Crystal, Symmetry, Case, Method, Remark, Density of states within about 0.4 eV of the Fermi level [states/eV per atom]
PtGa, P213, "Hg substituting for Ga, 1 in 16", DFT (PBE), doubtful, 0.284
hexagonal HfNi3, No. 194, "Zr_Hf, sublattice concentration 1/6", DFT (PBEsol), -, 0.386